Calculations on In$_{7}$Sn$_{2}$ (space group #162) with LDA yield an average DOS within approximately ±0.4 eV of the Fermi level of 0.431 states/eV per atom.